Simulation summary

compound  symmetry  theory  remark  formation energy [eV per atom]
tetragonal Al$_{2}$IrNb  P4/mmm, no. 123  SCAN  doubtful: it includes the strain energy of another functional's geometry  -0.82